First-principles data

Q: What does PBEsol on HSE06 geometries give for a titanium–oxygen defect pair (Ti_Hf–O_i) in monoclinic HfO2 (charge -1, spin 1/2, about C1 symmetry, nucleus: Ti with 7 O at 1.86 to 2.52 Å, part of the defect, 3.61 Å from the atom with the most spin) (remark: transition-metal guests' couplings missed their lab check; this charge is never the stable one)?
A: The isotropic part of the ⁴⁷Ti hyperfine tensor is -0.20 MHz and the ⁴⁷Ti anisotropic hyperfine coupling b (A∥ = a + 2b) is -0.08 MHz.

Q: What does HSE06 give for cobalt incorporated on the titanium sublattice (CoTi) in rutile TiO2 (P42/mnm) (charge -1, spin 2, about D2h symmetry, nucleus: Ti with 6 O at 1.90 to 1.99 Å, 2.93 Å from the atom with the most spin, mean of 2 alike) (remark: hardly checked against measurements for such a metal; the ground state is unsure)?
A: The isotropic part of the ⁴⁷Ti hyperfine tensor is 0.39 MHz and the ⁴⁷Ti anisotropic hyperfine coupling b (A∥ = a + 2b) is -0.15 MHz.

Q: What does PBEsol on HSE06 geometries give for a titanium interstitial defect (Ti_i) in zinc-blende GaAs (charge +2, spin 1, about C3v symmetry, nucleus: Ti with 4 Ga at 2.66 to 2.71 Å and 6 As at 2.79 to 2.87 Å, part of the defect and with the most spin) (remark: transition-metal guests' couplings missed their lab check; much of the isotropic part may be the PAW potential's error; the orbital term is left out, and may be large)?
A: The isotropic part of the ⁴⁷Ti hyperfine tensor is 17.2 MHz.

Q: What does HSE06 give for a magnesium–hydrogen defect pair (Mg_Ti–H_i) in tetragonal SrTiO3 (I4/mcm) (charge 0, spin 1/2, about C1 symmetry, nucleus: Ti with 6 O at 1.85 to 2.08 Å, 2.02 Å from the atom with the most spin) (remark: this charge is never the stable one; some of the distortion may be the host's own)?
A: The isotropic part of the ⁴⁷Ti hyperfine tensor is 3.78 MHz, the ⁴⁷Ti anisotropic hyperfine coupling b (A∥ = a + 2b) is -0.27 MHz, the quadrupole coupling constant eQV_zz/h for titanium-47 is 13.3 MHz, the asymmetry parameter of the electric-field-gradient (EFG) tensor is 0.56, the ∫(ρ↑ − ρ↓) dV over the atom's Voronoi cell is -0.032 electrons and the l = 0 projected spin population in the atom's PAW sphere is -0.002 electrons.

Q: What does DD-PBE0 on HSE06 geometries give for a titanium–hydrogen defect pair (Ti_Mg–H_i) in B1 MgO (charge -1, spin 1, about C3v symmetry, nucleus: Ti with 1 H at 1.69 Å and 6 O at 2.23 to 2.25 Å, part of the defect and with the most spin) (remark: transition-metal guests' couplings missed their lab check; much of the isotropic part may be the PAW potential's error; the orbital term is left out, and may be large)?
A: The isotropic part of the ⁴⁷Ti hyperfine tensor is 41.5 MHz.

Q: What does r2SCAN on HSE06 geometries give for a beryllium–titanium defect pair (BeAl–TiAl) in w-AlN (charge +1, spin 1/2, about Cs symmetry, nucleus: Ti with 4 N at 1.91 Å, part of the defect, 5.0 Å from the atom with the most spin) (remark: transition-metal guests' couplings missed their lab check; in a test radical the isotropic part was over 25% off the all-electron value)?
A: The isotropic part of the ⁴⁷Ti hyperfine tensor is -2.58 MHz and the ⁴⁷Ti anisotropic hyperfine coupling b (A∥ = a + 2b) is -0.16 MHz.

Task: estimate the HSE06 result for a lanthanum–titanium defect pair (LaZr–TiHf) in ordered Hf0.5Zr0.5O2 (Pc) (polar orthorhombic phase, Hf and Zr in alternate (001) planes, charge 0, spin 1/2, about C1 symmetry, nucleus: Ti with 7 O at 1.82 to 2.59 Å, part of the defect, 2.59 Å from the atom with the most spin) (remark: transition-metal guests' couplings missed their lab check; a lower, rearranged state exists).
Answer: isotropic part of the ⁴⁷Ti hyperfine tensor 2.17 MHz and ⁴⁷Ti anisotropic hyperfine coupling b (A∥ = a + 2b) 0.28 MHz

Task: estimate the PBEsol on HSE06 geometries result for N on O's site next to Ti on Hf's site in HfSiO4 (I41/amd) (charge 0, spin 1/2, about Cs symmetry, nucleus: Ti with 7 O at 2.01 to 2.27 Å and 1 N at 2.06 Å, part of the defect, 2.06 Å from the atom with the most spin) (remark: transition-metal guests' couplings missed their lab check).
Answer: isotropic part of the ⁴⁷Ti hyperfine tensor 3.40 MHz and ⁴⁷Ti anisotropic hyperfine coupling b (A∥ = a + 2b) -0.33 MHz

Task: estimate the HSE06 result for a titanium substitutional (TiC) in diamond (C) (charge +1, spin 1/2, about C1 symmetry, nucleus: Ti with 12 C at 1.81 to 2.61 Å, part of the defect and with the most spin) (remark: transition-metal guests' couplings missed their lab check; much of the isotropic part may be the PAW potential's error; the orbital term is left out, and may be large).
Answer: isotropic part of the ⁴⁷Ti hyperfine tensor 2.64 MHz